DFT results

formula; symmetry; theory; small-sphere absorption in water over the 400–700 nm range [μm²/μm³]; small-sphere absorption in water over the 700–1350 nm range [μm²/μm³]
Zr-Ni-Pt compound ZrNi2Pt; P4/mmm, No. 123; r2SCAN meta-GGA; 7.1; 1.6
Y-Ta-Ga compound YTa2Ga2; I4/mmm, No. 139; r2SCAN meta-GGA; 14; 8.3